DFT results

- Ca2GeO4 [P21/c]: LAK (remark: doubtful: it includes the strain energy of another functional's geometry) formation energy -2.80 eV per atom
- Tl$_2$InCl$_3$ [No. 65]: DFT (LDA) (remark: doubtful: it includes the strain energy of another functional's geometry) formation energy -0.97 eV per atom
- YLuSi$_2$O$_7$ [No. 12]: BLYP (remark: doubtful: it includes the strain energy of another functional's geometry) formation energy -3.37 eV per atom
- Mo$_3$Cr$_3$Si$_2$ [No. 155]: DFT-PBE (remark: doubtful: it includes the strain energy of another functional's geometry) formation energy -0.28 eV per atom
- Cs$_2$Se$_3$ [No. 36]: DFT (LDA) (remark: doubtful: it includes the strain energy of another functional's geometry) formation energy -0.86 eV per atom
- PbY$_2$ZrO$_6$ [No. 155]: MACE-MPA-0 (machine-learned potential) formation energy -2.89 eV per atom
- VTi3Si2Ge2 [Pm]: DFT-PBEsol formation energy -0.65 eV per atom
- TiWO$_5$ [No. 38]: vdW-DF (remark: doubtful: it includes the strain energy of another functional's geometry) formation energy -2.61 eV per atom
- ordered SrHf$_{0.5}$Zr$_{0.5}$O$_3$ [No. 83]: DFT-PBE (remark: doubtful: it includes the strain energy of another functional's geometry) formation energy -3.29 eV per atom
- Ga4P2AsSb [R3m]: PET-OMat-S (machine-learned potential) formation energy -0.28 eV per atom
- Na3NbSe4 [I-43m]: DFT (LDA) formation energy -0.99 eV per atom
- Sc5InN6 [P-3m1]: DFT (LDA) formation energy -1.93 eV per atom
- La3Ni2O7 [Cmcm]: PBE+U formation energy -2.84 eV per atom
- 4Hb-TaS$_2$: MACE-MPA-0 (machine-learned potential) (remark: doubtful: it includes the strain energy of another functional's geometry) formation energy -1.02 eV per atom [measured: TaS2 (phase not stated): formation enthalpy = -84.6 kcal/mol (298 K)]
- TiSiO$_4$ [No. 65]: SevenNet-l3i5 (machine-learned potential) formation energy -2.77 eV per atom
- Zr$_2$Si$_3$CGe$_4$ [No. 160]: PET-MAD-S 1.6 (machine-learned potential) formation energy 0.24 eV per atom
- BaGe2O5 [P-1]: DFT-r2SCAN formation energy -2.22 eV per atom
- BaSnTi2O6 [I4mm]: MACE-MPA-0+D3(BJ) (machine-learned potential) (remark: doubtful: it relaxed to a cell whose proportions differ from the given one's by over 8%) formation energy -2.91 eV per atom
- ordered Sc$_{0.5}$In$_{0.5}$N [No. 166]: DFT-PBE formation energy -0.77 eV per atom
- ZnAg2Ge [Fm-3m]: SCAN formation energy 0.19 eV per atom
- WMoTe4 [Cm]: DFT-r2SCAN (remark: doubtful: it includes the strain energy of another functional's geometry) formation energy -0.18 eV per atom
- RbAu3NI [P3m1]: DFT-PBEsol formation energy 0.11 eV per atom
- W2TiVS8 [Cmm2]: DFT-r2SCAN formation energy -0.81 eV per atom
- ordered Sn$_{0.7}$Si$_{0.3}$ [No. 160]: DFT-r2SCAN (remark: doubtful: it includes the strain energy of another functional's geometry) formation energy 0.12 eV per atom
- Sc$_2$BiAlO$_6$ [No. 146]: DFT-PBE (remark: doubtful: it includes the strain energy of another functional's geometry) formation energy -2.70 eV per atom
- Co$_3$Pt$_2$Ni$_3$ [No. 6]: revPBE (remark: doubtful: it includes the strain energy of another functional's geometry) formation energy 0.04 eV per atom
- PbCu$_2$ [No. 139]: DFT-r2SCAN formation energy 0.30 eV per atom
- zinc-blende Si$_{0.5}$Ge$_{0.5}$ [No. 216]: DFT-PBEsol formation energy 0.02 eV per atom
- Si3C2Ge [I-4m2]: DFT-PBEsol (remark: doubtful: it includes the strain energy of another functional's geometry) formation energy 0.15 eV per atom
- Na2PdI6 [Fm-3m]: DFT-PBEsol formation energy -0.74 eV per atom
- ordered Hg$_{0.5}$Zn$_{0.5}$Te [No. 160]: DFT-PBE (remark: doubtful: it includes the strain energy of another functional's geometry) formation energy -0.28 eV per atom
- PbVSe$_3$ [No. 221]: DFT-PBEsol (remark: not the ground state) formation energy -0.28 eV per atom